Tersoff (force field) predicts that 4H-silicon carbide (+0.5% (0001) biaxial strain) has a lowest q = 0 optical phonon frequency ν_opt (minus sign if imaginary) of 233.8 cm⁻¹. DFT-PBEsol predicts that tetragonal sodium lanthanum titanate (NaLaTi2O6) [P4/mmm, tetragonal] (under uniaxial strain of -2.4% in the [010] direction) has a strain averaged over the two transverse directions of 0.682 %. HSE06@PBE gives monoclinic Mg2ZnO3 [C2/m, monoclinic] (-3% biaxial strain in (010), no Poisson relaxation) a computed bandgap of 5.10 eV. DFT-PBE predicts that ZrO2 [Pca21] (-1.5% uniaxial strain along [010]) has a strain energy per atom of 2.446 meV/atom and an axial stress under uniaxial loading (tensile positive) of -4.301 GPa. PBE+D4 gives trigonal tellurium a lowest q = 0 optical phonon frequency ν_opt (minus sign if imaginary) of 80.98 cm⁻¹. PET-MAD-S 1.6 (machine-learned potential) gives rhombohedral HfTa2NbC4 [R3m, rhombohedral] a formation energy of -0.84 eV atom⁻¹. PW91 predicts that rhombohedral Nd2AlGaO6 [R-3, rhombohedral] (+3% biaxial strain in (0001), no Poisson relaxation) has an electronic density of states near the Fermi level (within about 0.2 eV) of 3.200 states/eV per atom, a spin polarization around the Fermi energy of 100 % and a maximum local spin moment of 3.010 μ_B. PET-OMAD-S (machine-learned potential) gives trigonal ordered Ge1.5Si1.5N4 [P3, trigonal] (+3% (11-20) biaxial strain) a strain energy per atom of 23.85 meV/atom and a direction-averaged in-plane stress σip (positive for tension) of 10.88 GPa. PBE0@PBE gives rhombohedral ordered Ga0.5Al0.5Sb [R3m, rhombohedral] (3 GPa) a computed lowest direct band-gap energy E_dir of 1.744 eV. rev-vdW-DF2 predicts that trigonal Ge2As2Te5 [P-3m1, trigonal] (+1% (0001) biaxial strain) has an εzz (z normal to the (0001) plane) of -1.095 %. DFT-PBE gives trigonal Pt3Ir5Si4 [P3m1, trigonal] (remark: doubtful: it includes the strain energy of another functional's geometry) a formation energy of -0.41 eV atom⁻¹. PET-MAD-S 1.6 (machine-learned potential) gives rhombohedral TiVCN [R3m, rhombohedral] a formation energy of -1.24 eV atom⁻¹. DFT-PBE gives KAlTi2O6 [P4/mmm] (on the lattice of KScTi2O6) a computed lowest direct band-gap energy E_dir of 1.031 eV. r²SCAN+D3(BJ) predicts that trigonal Pb2CdSeTe2 [P3m1, trigonal] (3 GPa) has a polycrystalline shear modulus in the Voigt-Reuss-Hill approximation of 24.89 GPa, an aggregate Young's modulus Y (VRH) of 66.34 GPa, an elastic stiffness constant C11 of 95.94 GPa, an elastic stiffness constant C12 of 47.71 GPa and an elastic stiffness constant C13 of 55.31 GPa. DFT-PBE predicts that trigonal TiSiC2 [P3m1, trigonal] (P3m1 ordering, 12% unlike pairs) has a computed bandgap of 0.69 eV. DFT-PBEsol gives tetragonal SrY2Si2 [P4mm, tetragonal] (at the lattice parameters of SrSc2Si2) (remark: doubtful) an electronic density of states near the Fermi level (within about 0.2 eV) of 0.419 states/eV per atom. GFN1-xTB (tight binding) predicts that Pb3SnSe4 [P4/mmm] has an elastic stiffness constant C44 of 17.53 GPa, a Poisson's ratio (Voigt–Reuss–Hill average) of 0.289, a longitudinal sound speed in the polycrystalline material of 4.305 km/s, a transverse acoustic velocity vT in polycrystalline form of 2.347 km/s and a Debye temperature from elastic constants of 266.5 K. MACE-MPA-0 (machine-learned potential) predicts that Ba2Sc4ZrNbO12 [Pm] has a bulk modulus of 145 GPa. PET-OMAD-S (machine-learned potential) gives Nb3Ti2Si3 [P63/mcm] a polycrystalline shear modulus in the Voigt-Reuss-Hill approximation of 57.10 GPa, an aggregate Young's modulus Y (VRH) of 152.7 GPa, an elastic stiffness constant C11 of 271.0 GPa, an elastic stiffness constant C12 of 155.9 GPa, an elastic stiffness constant C13 of 70.73 GPa and an elastic stiffness constant C33 of 280.8 GPa. DFT-r2SCAN gives rhombohedral GeSi2N4 [R3m, rhombohedral] an average ε∞ of 5.347. DFT-PBE predicts that cubic rhodium metal (Rh) [Fd-3m, cubic] has a magnetization M of 0.53 μ_B/atom. DFT-PBE predicts that rhombohedral ordered CdSe0.25Te0.75 [R3m, rhombohedral] (4 GPa) has an a-axis length of 4.482 Å, a lattice constant c of 43.86 Å, a mass density of 5.949 g/cc, a mean NN distance of 2.721 Å, a distance from tellurium to the closest atom in its first coordination shell of 2.771 Å and a largest Te–ligand distance in the first coordination shell of 2.795 Å. GLLB-SC predicts that rhombohedral Li2CdZnF6 [R3, rhombohedral] (under uniaxial strain of +0.8% in the [11-20] direction) has a computed bandgap of 7.33 eV. DFT-r2SCAN predicts that tetragonal FeCo3 [P4/mmm, tetragonal] has an electronic density of states near the Fermi level (within about 0.2 eV) of 0.677 states/eV per atom, an average vF of 4.310 10⁵ m/s, a spin polarization around the Fermi energy of -65.08 % and a maximum local spin moment of 2.815 μ_B.